{"formula": "gaseous YI", "case": "name: yttrium monoiodide", "xc": "ωB97X-D3(BJ)", "distance between Y and I [Å]": 2.703}